Within HSE06 on r2SCAN geometries, a Ga atom (bonded to 5 O at 1.90 to 2.10 Å) in amorphous GaZnO_x (Ga/Zn = 2/1) (sample 6, generated by quenching, no defect introduced) (remark: such values missed their lab check; a learned potential made the glass) is found to have a ⁷¹Ga C_Q of -6.8 MHz.
Within HSE06 on r2SCAN geometries, a Ga atom (bonded to 4 O; 3.19 Å from the defect) at interstitial H (charge -1; as a hydroxyl; nearest metals Ga at 2.4 Å, Ga at 2.4 Å, Ga at 2.5 Å, Ga at 3.0 Å and Ga at 3.2 Å) in amorphous Ga2O3 (remark: such values missed their lab check; a learned potential made the glass; metals trap two of the electrons) is found to have a ⁷¹Ga C_Q of -15.9 MHz.
A Ga atom (bonded to 5 O; 3.46 Å from the defect) at an O vacancy (charge 0; the missing O was bonded to 3 Ga; nearest metals Ga at 1.7 Å, Ga at 2.2 Å, Ga at 2.2 Å, Ga at 3.4 Å and Ga at 3.5 Å) in amorphous In-Ga oxide (In:Ga = 1:5) was studied in HSE06 on r2SCAN geometries (remark: such values missed their lab check; a learned potential made the glass; includes a lasting rearrangement of the glass), where its ⁷¹Ga C_Q equals 13.7 MHz.
Within LAK on r2SCAN geometries, a Ga atom (bonded to 5 O; 3.27 Å from the defect) (the lower in coupling of 2 such) at an O vacancy (charge 0; the missing O was bonded to 3 Ga; nearest metals Ga at 1.5 Å, Ga at 1.5 Å, Ga at 2.4 Å, Ga at 2.9 Å and Ga at 3.3 Å) in amorphous GaZnO_x (Ga/Zn = 5/1) (remark: such values missed their lab check; a learned potential made the glass) is found to have a ⁷¹Ga C_Q of 13.7 MHz.